{"compound": "As_Ga close to the Al2O3–GaAs(001) interface, GaAs As-terminated", "system": "GaAs side of interface 2, 2.5 Å in, lower (001) face of GaAs with As termination against Al2O3, 4 As first neighbours", "method": "hybrid DFT (HSE06)", "remark": "one site in one model; shallow levels aren't counted", "lowest-energy charge state with the Fermi level at the GaAs valence band edge [e]": 2, "stable charge state for the Fermi level at the GaAs conduction band minimum [e]": 0.00}
{"compound": "near-interface H interstitial at coherently strained Al0.25Ga0.75As on GaAs(001)", "system": "2.8 Å into the Al0.25Ga0.75As from interface 1, bonded to 1 As + 1 Ga at charge +1, bonded to 1 Al at charge -1", "method": "HISS", "remark": "one site in one model; shallow levels aren't counted; its depth differs with its charge", "lowest-energy charge state with the Fermi level at the GaAs valence band edge [e]": 1, "stable charge state for the Fermi level at the GaAs conduction band minimum [e]": -1}
{"compound": "an O vacancy near the interface of HfO2 on GaAs(110)", "system": "3.2 Å into the amorphous HfO2 from interface 1, the upper (110) face of GaAs against HfO2, at a site bonded to 4 Hf", "method": "TASK", "remark": "one site in one model; shallow levels aren't counted; a lower structure may be missing", "lowest-energy charge state with the Fermi level at the GaAs valence band edge [e]": 2, "stable charge state for the Fermi level at the GaAs conduction band minimum [e]": 0.00}